Compound  System  Theory  Remark  Segregation energy from the same sort of site in bulk CuAl$_{2}$ (negative if bound) at the most stable site [eV]
substitutional Mo on the Al sublattice at the (211) twin boundary of θ-CuAl$_{2}$  1.36 at/nm² of solute  GGA-PBEsol  not checked against measurements; may include another fault beside the boundary  -0.87